We ran HSE06 on substitutional As on the Hf site (AsHf) in monoclinic HfO2 in P21/c (total magnetization (μB): 1 for q = -2, 0 for q = -3) (remark: one charge is never the lowest (negative U); the same atoms are lower as another defect; such energies were too low in their lab check) and found that its E_opt (vertical), electron photoionization to the conduction band from charge -3 is 1.86 eV.